RaHfO3 (Pm-3m), neutral O interstitial, 35-atom cell | RS-DDH | calculated occupied-unoccupied gap: 3.407 eV | net spin magnetic moment per cell: 2 μB | largest on-site spin moment: 1.152 μB
MgZn3Si2O8 (No. 44), neutral silicon on the zinc site (SiZn) (4-fold site), 28-atom cell | evGW0@r2SCAN | calculated occupied-unoccupied gap: 2.591 eV
HgZn3SeTe3 (No. 160) | LDA | calculated occupied-unoccupied gap: 0.000 eV
Ge5Si3 (No. 38), gallium replacing germanium (GaGe) (site 3 of 4), 1 in 20 | GGA-PBEsol | calculated occupied-unoccupied gap: 0.000 eV
InGa5Al2Sb8 (No. 1), neutral antimony vacancy defect (VSb) (site 2 of 8), 32-atom cell | r²SCAN | calculated occupied-unoccupied gap: 0.000 eV
γ-InSe (R3m), Al substituting for Se (site 2 of 2), 1 in 14 | LDA | calculated occupied-unoccupied gap: 0.000 eV
Mg2Si (No. 225), neutral magnesium on the silicon site (MgSi), 48-atom cell | LAK (remark: doubtful: the moment doesn't fit the electron count, so bands are partly filled on this k-mesh) | calculated occupied-unoccupied gap: 0.000 eV
Li2O (Fm-3m), Hg substituting for Li, 1 in 32 | rev-vdW-DF2 | calculated occupied-unoccupied gap: 0.331 eV
Rb2InBiBr6 (No. 146), strontium replacing rubidium (SrRb) (site 1 of 2), 1 in 6 | DD-RSH-CAM | calculated occupied-unoccupied gap: 0.000 eV | net spin magnetic moment per cell: 1 μB | largest on-site spin moment: 0.424 μB
Bi8Se3 (C2/m), S substituting for Se (6-fold site), 1 in 9 | LDA | calculated occupied-unoccupied gap: 0.000 eV
Ga3AlP2Sb2 (Cmm2), neutral Ga vacancy (site 1 of 2), 32-atom cell | LDA | calculated occupied-unoccupied gap: 0.000 eV
HfGeSe (No. 129), bromine replacing selenium (BrSe), 1 in 16 | SCAN+rVV10 | calculated occupied-unoccupied gap: 0.000 eV
Sr2OBr2 (No. 72), nitrogen replacing oxygen (NO), 1 in 6 | HSE | calculated occupied-unoccupied gap: 2.284 eV | net spin magnetic moment per cell: 1 μB | largest on-site spin moment: 0.798 μB
In2PAs (Pmn21), Ge substituting for In (next to 4 As), 1 in 16 | optB88-vdW | calculated occupied-unoccupied gap: 0.000 eV
In7GaP2As6 (Pmm2), neutral Ga-on-As antisite (site 2 of 4), 32-atom cell | HSE | calculated occupied-unoccupied gap: 0.000 eV | largest on-site spin moment: 0.000 μB
SbAlTe3 (No. 2), bismuth replacing antimony (BiSb), 1 in 6 | r²SCAN | calculated occupied-unoccupied gap: 0.148 eV